Simulation summary

With r²SCAN, we obtain for CaMgPt2 in Pmmm a real part ε_1 of the complex permittivity for 633 nm light of -14 and an ε_2 at 633 nm of 15.
With r²SCAN, we obtain for CuGeF6 in P-1 a m_e* (DOS) of 22 mₑ, a CB effective density of states at 300 K of 2.6e+21 cm^-3, a ΔE to next CB (same spin) of 2.90 eV, a hole mass of 20 mₑ, a hole DOS mass m_dh of 15 mₑ and a hole effective density of states (Nv) at 300 K of 1.5e+21 cm^-3.
Calculations on ordered MnCo2Ge0.75Si0.25 in R-3m with r²SCAN yield a magnetisation μ_0M of 1.29 T and a degree of spin polarisation at the Fermi energy of 89 %.
Calculations on Pd2PtSi in Fmmm with r²SCAN yield a reflectance at 450 nm of 53 %, a reflectance at 550 nm of 59 %, a reflectance at 633 nm of 61 % and a reflectance at 650 nm of 61 %.
Calculations on CsRb2Cu2Cl6 in C2/m with r²SCAN yield a Curie temperature T_C of 12 K, a mean-field critical temperature of 50 K, a Curie–Weiss temperature of 50 K and a bandwidth of the spin-wave dispersion of 107 meV.
Calculations on GdPoI in Pmmn with r2SCAN+rVV10 yield an average atomic basin volume of gadolinium from Bader analysis of 19.1 Å^3, an average atomic basin volume of polonium from Bader analysis of 49.3 Å^3 and an average atomic basin volume of iodine from Bader analysis of 51.2 Å^3.
With r²SCAN, we obtain for CrMn2Co in Fm-3m an interband part of Im ε(ω) at a photon energy of 3 eV of 23 and an interband part of Im ε(ω) at a photon energy of 5 eV of 8.8.
With r²SCAN, we obtain for YMnRuC2 in I-4m2 (remark: metallic, and in good metals electrons carry most of the heat) a ratio of bulk modulus to shear modulus of 3.04, a longitudinal acoustic velocity of 5.68 km s⁻¹, a shear wave velocity of 2.72 km s⁻¹, a Debye sound velocity v_D of 3.06 km s⁻¹, a Debye characteristic temperature of 389 K and a minimum phonon thermal conductivity of 1.1 W/(m K).